anatase TiO2 in I41/amd, Al on Ti's site, net spin 2 μB at charge +1 and 1 μB at charge 0 by HSE06 + one-dimensional multiphonon theory (remark: the same atoms are lower as another defect; from an extrapolated curve; other routes probably dominate; such values missed their lab check badly, and real capture can be far faster) → σn (direct multiphonon, 300 K, q = +1) 1.7e-21 cm², σn (direct multiphonon, 150 K, q = +1) 3.5e-22 cm², σn (direct multiphonon, 450 K, q = +1) 1.1e-20 cm², direct multiphonon rate coefficient for electron capture at T = 300 K into the defect with initial charge q = +1 2.2e-14 cm³/s, thermal activation energy of σn near 300 K, electron capture at q = +1 0.10 eV
MgO in Fm-3m, Ni on Mg's site, net spin 2 μB at charge 0 and 1 μB at charge -1 by DD-r²SCAN + one-dimensional multiphonon theory with HSE06 coupling (remark: such values missed their lab check badly, and real capture can be far faster) → σn (direct multiphonon, 300 K, q = 0) 4.4e-16 cm²
4H-SiC in P63mc, vacancy of Si next to interstitial F, on the quasi-cubic site of Si, net spin 2 μB at charge -1 and 1 μB at charge -2 by HISS + one-dimensional multiphonon theory with HSE06 coupling (remark: the spin is unsure; from an extrapolated curve; such values missed their lab check badly, and real capture can be far faster) → σn (direct multiphonon, 300 K, q = -1) 1.3e-18 cm²
zincblende ZnS in F-43m, hydrogen interstitial, net magnetization 1 μB (q = 0), 0 μB (q = -1) by HISS + one-dimensional multiphonon theory with HSE06 coupling (remark: one charge is never the lowest (negative U); other routes probably dominate; such values missed their lab check badly, and real capture can be far faster) → hole capture cross section by direct multiphonon emission at 300 K for the defect in charge state -1 4.9e-20 cm²
bixbyite In2O3 in Ia-3, Ru on In's site, on the In site with 6 O neighbours at a mean 2.18 Å, net spin 3 μB at charge +2 and 2 μB at charge +1 by r²SCAN + one-dimensional multiphonon theory with HSE06 coupling (remark: from an extrapolated curve; other routes probably dominate; depends on where the coupling is taken; such values missed their lab check badly, and real capture can be far faster) → σn (direct multiphonon, 300 K, q = +2) 1.9e-14 cm²
Si-I, pair made of platinum at a substitutional site and bismuth at a substitutional site, N↑ − N↓ equivalent to 1 μB at q = 0 and 0 μB at q = -1, higher-lying local minimum at q = -1 by HISS + one-dimensional multiphonon theory with HSE06 coupling (remark: the spin is unsure; from an extrapolated curve; other routes probably dominate; such values missed their lab check badly, and real capture can be far faster) → σn (direct multiphonon, 300 K, q = 0) 1.9e-18 cm²
alpha-Al2O3 in R-3c, interstitial Al, net spin 1 μB at charge +2 and 0 μB at charge +1 by HSE06 + one-dimensional multiphonon theory (remark: one charge is never the lowest (negative U); from an extrapolated curve; near or past the s-wave limit, so it only shows fast capture; such values missed their lab check badly, and real capture can be far faster) → σn (direct multiphonon, 300 K, q = +2) 2.6e-12 cm², σn (direct multiphonon, 150 K, q = +2) 5.2e-12 cm², σn (direct multiphonon, 450 K, q = +2) 1.7e-12 cm², direct multiphonon rate coefficient for electron capture at T = 300 K into the defect with initial charge q = +2 5e-05 cm³/s, thermal activation energy of σn near 300 K, electron capture at q = +2 -0.03 eV
zincblende GaAs in F-43m, pair made of a gallium monovacancy and arsenic on the gallium site, net magnetization 1 μB (q = 0), 0 μB (q = -1) by r²SCAN + one-dimensional multiphonon theory with HSE06 coupling (remark: depends on the cell's size; from an extrapolated curve; near or past the s-wave limit, so it only shows fast capture; such values missed their lab check badly, and real capture can be far faster) → hole capture cross section by direct multiphonon emission at 300 K for the defect in charge state -1 9.1e-14 cm²
α-Ge, pair made of phosphorus at a substitutional site and phosphorus at a substitutional site, net magnetization 0 μB (q = +2), 1 μB (q = +1) by HISS + one-dimensional multiphonon theory with HSE06 coupling (remark: the pair isn't bound at some charges; other routes probably dominate; such values missed their lab check badly, and real capture can be far faster) → hole capture cross section by direct multiphonon emission at 300 K for the defect in charge state +1 5.2e-23 cm²
wurtzite GaN, pair made of the fluorine interstitial and lithium replacing gallium, net magnetization 1 μB (q = -2), 0 μB (q = -3) by HSE06 + one-dimensional multiphonon theory (remark: the pair isn't bound at some charges; from an extrapolated curve; other routes probably dominate; such values missed their lab check badly, and real capture can be far faster) → hole capture cross section by direct multiphonon emission at 300 K for the defect in charge state -3 1e-19 cm², hole capture cross section by direct multiphonon emission at 150 K for the defect in charge state -3 3e-20 cm², hole capture cross section by direct multiphonon emission at 450 K for the defect in charge state -3 5.2e-19 cm², hole capture coefficient Cp at 300 K by direct multiphonon capture, initial charge state -3 1e-12 cm³/s, local Arrhenius activation energy of the cross-section for capturing a hole at charge -3, near 300 K 0.08 eV
wurtzite AlN in P63mc, pair made of the hydrogen interstitial and oxygen replacing nitrogen, net magnetization 1 μB (q = +1), 0 μB (q = 0) by r²SCAN + one-dimensional multiphonon theory with HSE06 coupling (remark: one charge is never the lowest (negative U); other routes probably dominate; such values missed their lab check badly, and real capture can be far faster) → σn (direct multiphonon, 300 K, q = +1) 2.8e-21 cm²
tetragonal SrTiO3, aluminum replacing titanium, net magnetization 1 μB (q = 0), 0 μB (q = -1) by HISS + one-dimensional multiphonon theory with HSE06 coupling (remark: one charge is never the lowest (negative U); depends on the cell's size; may include a distortion of the host itself; such values missed their lab check badly, and real capture can be far faster) → σn (direct multiphonon, 300 K, q = 0) 8.2e-23 cm²